With RPBE ΔSCF on r2SCAN+rVV10 geometries, we obtain for a surface Mo atom (bonded to 10 Mo, and to O of the adsorbate; 0.1 Å above the adsorbate-free surface's top heavy atom; one of 2 alike) beside reacted AlMe2(OiPr) (split into C4H10AlO (on Mo) and CH3 (on Mo)) on clean Mo(110) (adsorption density 0.89 nm⁻²) (remark: its lab check passed, but had no case like this; other products may be lower) a core-level Mo 3d5/2 binding energy (from the Fermi level, calibrated to one measured line) of 227.81 eV and a core-level Mo 3d5/2 binding-energy shift (relative to the substrate's own line) of -0.08 eV.

Calculations on Ruddlesden-Popper Sr4Ti3O10 with 2 Al for Ti and 1 O vacancy in 2 formula units (lowest arrangement found, stress-free, space group Amm2) with r2SCAN+rVV10 (remark: not checked against measurements) yield a mean bond length of Sr of 2.683 Å, a shortest bond of Sr of 2.403 Å, an effective coordination number of Sr of 9.9, a largest displacement of Sr from its ideal site of 0.06 Å, a mean bond length of Ti of 1.951 Å and a shortest bond of Ti of 1.901 Å.